DFT results

Al(N(CH3)2)2Cl adsorbed on Al/Cu-terminated η2-CuAl(001) (axes b < c < a) by rev-vdW-DF2 -> shortest Al_ads–Al_surf distance 2.56 Å, closest N(ads)–Al(surf) contact 2.01 Å, internal Al-N bond length of the adsorbate 2.00 Å, internal C-N bond length of the adsorbate 1.49 Å, internal Al-Cl bond length of the adsorbate 2.18 Å